DFT results

V_O near the interfaces of SiO₂ on the two polar faces of 4H-SiC, 3.1 Å into the amorphous SiO2 from interface 1, the Si face, (0001), of 4H-SiC against SiO2, total charge 0, reaction: Si-Si + H2O → Si-OH + H-Si by hybrid DFT (HSE06) (remark: one path at one site in one model; a route with other bond changes is lower; not checked against measurements) -> ETS relative to neutral site + H₂O(g) 3.25 eV